{"formula": "MgC2", "sg": "#136", "case": "Be_Mg defect, 12.5% Be", "xc": "DD-r2SCANH", "remark": "doubtful: the cell's symmetry or starting geometry may have kept it from a lower structure", "theoretical widest gap near the Fermi level [eV]": 4.756, "theoretical gap between filled and empty levels [eV]": 4.756}
{"formula": "Cd2SeTe", "sg": "#156", "case": "Bi_Cd defect (next to 1 Se and 3 Te), 1 in 16", "xc": "BLYP", "remark": "doubtful: it includes the strain energy of another functional's geometry", "substitution energy [eV]": 1.89}
{"formula": "CaCu4P2 (001)", "sg": "#136", "case": "9.4 Å film", "xc": "BLYP", "density of states within about 0.2 eV of the Fermi level [states/eV per atom]": 0.174}
{"formula": "Y6Rh5Ga", "sg": "Immm", "case": "(001) surface, 21.7 Å film", "xc": "r2SCAN", "mean distance to the nearest neighbour [Å]": 2.903, "distance between the film's outermost nuclei [Å]": 19.73, "shortest distance between two atoms [Å]": 2.748}
{"formula": "Hf2S3Se", "sg": "P-3m1", "case": "sheet, 2 layers", "xc": "HSE06+D3", "theoretical band gap [eV]": 1.62}
{"formula": "Hg2TeBr3", "sg": "#14", "case": "Li_i (q = 0) defect, 24-atom cell", "xc": "TM", "net spin moment of the cell [μB]": 1, "largest spin moment on one atom [μB]": 0.287}
{"formula": "WMo3S2Te6", "sg": "#6", "case": "V_Te (q = 0) defect (site 1 of 6), 24-atom cell, from the pure elements", "xc": "r2SCAN+D3(BJ)", "formation energy [eV]": 2.79}
{"formula": "Mg2Si", "sg": "Fm-3m", "case": "Cr substituting for Mg, 1 in 32", "xc": "MACE-MPA-0 (machine-learned potential)", "substitution energy [eV]": 1.11}
{"formula": "FeTi2O5", "sg": "#63", "xc": "HISS", "net magnetic moment [μB/atom]": 0.50}
{"formula": "MgZn6Te7", "sg": "R3m", "case": "Al substituting for Zn (site 5 of 6), 1 in 18", "xc": "MACE-MPA-0 (machine-learned potential)", "substitution energy [eV]": 0.49}
{"formula": "pyrite-type SiN2", "xc": "HSE06", "theoretical widest gap near the Fermi level [eV]": 6.769, "theoretical gap between filled and empty levels [eV]": 6.769}
{"formula": "karrooite (MgTi2O5)", "sg": "Cmcm", "case": "W substituting for Mg, 1 in 6", "xc": "r2SCAN+D3(BJ)-ATM", "remark": "doubtful: differences from other cells or methods may come from unequal k-meshes, smearings or other settings", "largest spin moment on one atom [μB]": 0.912}